First-principles data

1. hexagonal TaN (P-62m), I bound to the Ta vacancy, the lowest of the inequivalent Ta sites, I next to 3 N and 1 Ta: r2SCAN (remark: not checked against measurements; the small cell strains the interstitial, raising its energy; includes the vacancy's move to another kind of site) Eb of interstitial I to the vacancy (no ZPE, Eb > 0 for attraction) 7.66 eV, vacancy trapping energy of interstitial iodine with zero-point correction (positive when trapping is favorable) 7.68 eV
2. RhSi (Pnma), I trapped at a vacancy of Si, I next to 6 Rh and 4 Si: RPBE on rescaled r²SCAN geometries (remark: not checked against measurements; the lowest interstitial has a host atom off its site, which may take a high barrier to reach; the small cell strains the interstitial, raising its energy) Eb of interstitial I to the vacancy (no ZPE, Eb > 0 for attraction) 4.89 eV, energy released when the vacancy captures an interstitial I atom (positive if exothermic, with r²SCAN zero-point correction) 4.89 eV